Computed values

r²SCAN+rVV10 run on OH-covered a-InGaZnO4 with 6.9 OH sites per nm², reaction OH* + H2S → SH* + H2O (surface group's replacement), periodic cell with a 1.16 nm² cross section (remark: one patch of a glass that a learned potential made; other bonds change too) finished: final-state Ga–S bond length (new bond) = 2.24 angstrom, final-state H–O bond length (new bond) = 0.96 angstrom